Task: estimate the r2SCAN-D4//ωB97X-D3(BJ) result for the exchange reaction ScCl3(g) + SiH2Cl2(g) → ScHCl2(g) + SiHCl3(g) (remark: not checked against measurements).
Answer: transition-state enthalpy at 298 K (relative to the separated reactants, singlet path, step 1 of 2) 39.4 kJ/mol

Q: What does ωB97M-V//ωB97X-D3(BJ) give for the exchange reaction RhCl(CO)2(g) + BH3(g) → RhH(CO)2(g) + BH2Cl(g) (remark: not checked against measurements)?
A: The transition-state enthalpy at 298 K (relative to the separated reactants, singlet path, step 2 of 2) is -127.2 kJ/mol.